Simulation summary

Crystal	Symmetry	Method	Result
monoclinic La2W2Si2C	C2/m	r2SCAN	interband ε2 (0.5 eV) 33; interband ε2 (0.75 eV) 30; interband ε2 (1 eV) 25; interband ε2 (1.25 eV) 24; interband ε2 (1.5 eV) 22; interband ε2 (2 eV) 17
tetragonal lanthanum copper antimonide (La4Cu5Sb8)	P4mm	r2SCAN	interband ε2 (0.5 eV) 21; interband ε2 (0.75 eV) 12; interband ε2 (1 eV) 11; interband ε2 (1.25 eV) 15; interband ε2 (1.5 eV) 16; interband ε2 (2 eV) 19
trigonal intermetallic Y2Pd4AlSn	P-3m1	r2SCAN	interband ε2 (3 eV) 8.9; interband ε2 (5 eV) 7.7
tetragonal intermetallic Sr4MgIn	P4/mmm	r2SCAN	interband ε2 (3 eV) 5.2; interband ε2 (5 eV) 2.1